First-principles data

amorphous oxide with a metal composition of In:Ga:Zn = 5:1:3, In atom (with a share of the trapped electrons; neighbours O at 2.10, 2.11, 2.28 and 2.30 Å; nearest metal In at 2.80 Å; 2.7 Å from the defect) at interstitial H (charge -1; as a hydroxyl; nearest metals Ga at 2.4 Å, Ga at 2.6 Å, Zn at 2.6 Å, In at 2.7 Å and In at 2.8 Å) by r2SCAN meta-GGA (remark: a learned potential made the glass; it may ionize in a larger cell; metals trap two of the electrons, and in HSE06 such forms are almost never as stable as charge +1; includes a lasting rearrangement of the glass) → change in atomic-sphere s occupancy Δns (same atom, with the defect minus without) 0.16
product complex of the gas-phase reaction Zr(N(CH3)2)4 + cyclo[NHSiH2NHSiH2] → Zr(cyclo[NSiH2NHSiH2])(N(CH3)2)3 + HN(CH3)2, singlet; second reactant: a molecular model of a silazane ring of two Si; surface modeled: silicon nitride by PBE0-D3(BJ)//ωB97X-D3(BJ) (remark: not checked against measurements; a structure keeps a stray imaginary mode) → H(298 K) − ΣH(free reactants, 298 K) -96.8 kJ/mol